| formula | symmetry | system | method | remark | result |
|---|---|---|---|---|---|
| methylated amorphous SiO2 (a model of SiOCH), with 2.8 Si-CH3 and 1.4 OH per nm² | - | 1,2,4-triazole adsorbed, 1.45 nm² cell | transition-state theory on optB88-vdW//r2SCAN+rVV10 | not checked against measurements; one patch of a glass that a learned potential made; the slab may have a lower form | Arrhenius activation energy of molecular desorption at 250 °C 1.01 eV; log10(k_des/s⁻¹) for molecular desorption at 150 °C 5.2; log10(k_des/s⁻¹) for molecular desorption at 250 °C 7.5; log10(k_des/s⁻¹) for molecular desorption at 350 °C 9.1; log10(k_des/s⁻¹) for molecular desorption at 450 °C 10.2 |
| Pca21-phase HfO2 doped with 6.25% Gd and 3.12% Si (cation-site basis) and containing 1.56% compensating O vacancies (O-site basis) | - | stress-free, one quasi-random Hf29Gd2SiO63 cell | GGA-PBEsol | not checked against measurements | average ion-clamped dielectric constant ε_∞ 5.02 |
| fluorinated α-Al2O3 (0001) slab, 15.3 bridging F per nm², 2.9 O per nm² replaced by 2 F each | - | removal of one surface atom as AlF3(g), 1.37 nm² cell | HSE06//r2SCAN+rVV10 | not checked against measurements; a rebuilt layer, which a real surface needn't reach; an upper bound | ΔE_removal at the most favorable site found, with any ligands drawn from the surface 2.32 eV |
| B2 ScRu | Pm-3m, no. 221 | - | r²SCAN | not checked against measurements | dimensionless electron–phonon coupling λ_el-ph 0.378; transport lambda from the Eliashberg transport spectral function, 2∫α²_trF(ω)/ω dω 0.348; logarithmically averaged phonon energy ħω_log 18.0 meV |
| MoSi2 | I4/mmm, no. 139 | point defect Ir_Mo | r2SCAN + defect scattering theory | not checked against measurements; only the initial slope, as a whole at.% may add far less; may not be converged with the cell's size | average residual resistivity per at.% over crystal directions, dilute limit 170 μΩ cm per at.%; residual resistivity increase per at.% of defects along [100], dilute limit 186 μΩ cm per at.%; Δρ_0,c per at.% in the dilute limit 137 μΩ cm per at.% |
| monoclinic HfO2 | P21/c | La on Hf's site next to interstitial H, net spin 1 μB at charge -1 and 0 μB at charge -2, in a metastable form at charge -1 | DD-r2SCAN | one charge is never the lowest (negative U); the host also self-traps holes; such barriers missed their lab check, and real ones can be far lower | Marcus-theory energy barrier to hole capture, initial charge -2 0.16 eV |
| PdAl | P213 | r2SCAN structure | HSE06 + Boltzmann transport with a constant mean free path | the same calculation in r2SCAN missed its lab check | Hall carrier concentration n_H at 295 K (from the magnitude of the mean R_H) 0.866 ×10²² cm⁻³; Hall mobility μ_H at 295 K per nanometer of mean free path 3.96 cm²/Vs |
| amorphous-Al2O3/bixbyite-In2O3(001) stack | - | In atom (bonded to 6 O at 2.17 to 2.20 Å; 6.2 Å into the bixbyite In2O3 from the interface) in a stack | HSE | one small model of the interface | IAO atomic charge of indium in the electronic ground state 1.22 e |
| amorphous indium-gallium oxide (1:5 In:Ga) | - | In atom (neighbours O at 2.02, 2.02, 2.07 and 2.09 Å; nearest metal Ga at 3.37 Å; 5.76 Å from the defect) at interstitial H (charge 0; as a hydroxyl; nearest metals Ga at 2.1 Å, Ga at 2.4 Å, In at 2.7 Å, Ga at 2.7 Å and Ga at 3.3 Å) | LAK on r2SCAN geometries | a learned potential made the glass; this form is never the stable one in HSE06 | spin-up minus spin-down s-electron count in the atomic PAW sphere 0.001 electrons; p-projected spin density integrated over the atomic PAW sphere 0.000 electrons; d spin density integrated over the atom's PAW sphere 0.000 electrons |
| β-Si3N4(0001) with 6.0 NH2 and 6.0 NH per nm² | - | reaction Ru(chd)(CO)3 → Ru(chd)(CO)2* + CO (neutral ligand's displacement; chd = 1,3-cyclohexadiene), 1.50 nm² cell | HSE06-D3(BJ)//r2SCAN+rVV10 | not checked against measurements; a lower path may exist | ΔE‡ (from the adsorbed state) 1.58 eV; apparent activation energy (TS relative to the separated reactants) 0.94 eV; reverse barrier from the adsorbed products 0.67 eV; energetic span of the reaction path, desorption included (largest rise from any state to a later one) 1.58 eV |
| reaction IrH(CO)4(g) + 4 O3(g) → Ir(s) + 4 CO2(g) + 1/2 H2(g) + 4 O2(g) | - | - | optB88-vdW//rev-vdW-DF2 | this method missed its lab check, putting depositions too far uphill | reaction energy from total electronic energies -15.54 eV; ΔG at 200 °C with each gas at 1 bar -17.36 eV; ΔG at 300 °C with each gas at 1 bar -17.76 eV; ΔG at 400 °C with each gas at 1 bar -18.16 eV |
| initially bare Au(100), after adsorbing 5.9 Br per nm² | - | 1.34 nm² cell | RPBE//r2SCAN+rVV10 | r2SCAN+rVV10 missed its lab check on level shifts | WF 5.59 eV; change in work function from the unmodified surface 0.74 eV |
| oxygen interstitial (O_i) in a-InGaZnO4 quenched at a rate of 270 K/ps | - | at a site where it rests at charge 0 as a peroxide ion, with O bonded to Zn at 2.02 Å, Ga at 2.06 Å, and O bonded to Ga at 1.98 Å, Zn at 2.03 Å | DD-PBE0 | a learned potential made the glass; not checked against measurements, and a related check on crystals missed; one site in one model; includes a lasting rearrangement of the glass | trap depth E_c − E_t (0/-2) 1.64 eV; trap level E_t − E_v (0/-2) 1.97 eV |
| Ru(0001) with one hcp-bound O atom per four top-layer Ru atoms (2×2 periodicity) | - | Ga atom (in C4H10Ga; bonded to 2 C, and to 3 Ru of the surface) of reacted GaEt3 (split into C4H10Ga (on Ru) and C2H5 (on Ru)), coverage 0.99 per nm² | r2SCAN+rVV10 | other products may be lower | minimum Ga–C bond length 2.00 Å; maximum bond distance r_max(Ga–C) 2.01 Å; distance from Ga to the nearest surface Ru atom 2.62 Å; longest Ga–Ru(surf) bond length 2.74 Å; z coordinate relative to the highest non-hydrogen atom of the slab without adsorbate 1.1 Å |
| polar orthorhombic HfO2 (space group 29) with cation-site Al at 6.25% and compensating O vacancies on 1.56% of the O sublattice | - | (001) film at -1% biaxial strain, one quasi-random Hf30Al2O63 cell, single domain, axis 1 the long one and 3 along the polarization as counted from fluorite | r²SCAN | not checked against measurements | C44 74 GPa; C55 65 GPa; C66 111 GPa |
| borosilicate glass with four B for every 15 Si, containing one interstitial Al atom | - | charge 0, mean over cells | DD-PBE0 on r2SCAN geometries | not checked against measurements; the glass is a bond-switching model; charge or spin leaves the guest in some cells; a lower path may be missing | barrier to diffuse 10 Å from its lowest-energy site 2.47 eV |
| wet-chemical oxidation of the Si-H bond in a SiH2(GeH3)-H cluster representing SiGe by aqueous HO2⁻ | - | 3 further explicit waters, etchant at 1 mol/L, multistep oxidation | ωB97M-V/SMD//B3LYP-D4 | this method missed its lab check | Gibbs free energy of the reactant complex relative to the separated reactants at 25 °C 17.3 kJ mol⁻¹; activation free energy from the separated reactants to the first transition state (Si–O bond formation) at 25 °C 32.4 kJ mol⁻¹; ΔG(separated reactants → intermediate adduct) at 25 °C 12.4 kJ mol⁻¹; Gibbs free energy change from the separated reactants to the product complex at 25 °C -417.0 kJ mol⁻¹ |
| amorphous In-Ga oxide (In:Ga = 3:1) | - | In atom (bonded to 6 O at 2.16 to 2.29 Å), defect-free, quenched sample 3 | HSE06 on r2SCAN geometries | such values missed their lab check, which had only other elements; a learned potential made the glass | ¹¹⁵In nuclear quadrupole coupling constant (C_Q) 217 MHz |
| Cl/Si(001)-(2×1) with rebonded SB-type steps | - | reaction GeH2(g) + Cl* → GeH2Cl* (insertion in a surface bond) at a surface Si atom that is rebonded to a step, 4.73 nm² cell | transition-state theory on HSE06-D3(BJ)//r2SCAN+rVV10 | not checked against measurements | log10 of the rate constant in s⁻¹ from the adsorbed state at 800 °C 7.4; log10 of the rate constant in s⁻¹ from the adsorbed state at 1000 °C 8.4 |
| tetragonal P4mm PbZr0.5Ti0.5O3(001) ferroelectric capacitor with Al(001) electrodes under short-circuit boundary conditions | - | 17 cation planes thick, ending in PbO, ordered alloy, fcc Al strained to fit the film, abrupt single-domain model | LDA on r2SCAN+rVV10 geometries | the same calculation in HSE06 missed its lab check; an electrode reconstructed; a band edge may be pinned at the Fermi level | Φ_n (P pointing away from the interface) 0.86 eV; electron barrier Φ_e at the interface with positive bound polarization charge 0.26 eV; hole injection barrier at the electrode from which the polarization points away 1.49 eV; p-type Schottky barrier with polarisation pointing towards the interface 2.09 eV |
| interstitial O2 molecule in a-GaZnO with Ga:Zn = 1:2 | - | at a site beside a void where it rests at charge 0 as a triplet O2 molecule, with O bonded to no metal, and O bonded to no metal, Fermi level at the conduction band minimum, against O2 gas | r²SCAN | a learned potential made the glass; not checked against measurements, and a related check on crystals missed; without dispersion; one site in one model | defect formation energy, q = 0 -0.11 eV; defect formation energy, q = -1 -0.45 eV |
| cubic BAs | F-43m | Ru on B's site, charge +1 | r²SCAN | - | shortest Ru–As distance around Ru (×4) 2.29 Å; Ru–As bond-stretching stiffness for each of the 4 As atoms closest to Ru 15.3 eV/Å² |
| monoclinic ZrO2 | P21/c | Fe on Zr's site, charge -1, spin 5/2, about C1 symmetry, nucleus: Zr with 7 O at 2.03 to 2.31 Å, 3.83 Å from the atom with the most spin | PBEsol on HSE06 geometries | hardly checked against measurements for such a metal; the isotropic part is numerically unsure by about 3 MHz; the isotropic part lacks core polarization | isotropic component of the ⁹¹Zr hyperfine tensor -4.16 MHz |
| rutile-structured TiO2 | - | (110) film clamped to the lattice of WO2, space group Imma, the ideal rutile cell's axes a ≤ b | PBEsol on r2SCAN+rVV10 geometries | this method missed its lab check | electronic contribution to the permittivity along a 6.27; optical dielectric constant along the b axis 6.27; optical dielectric constant along the c axis 8.07 |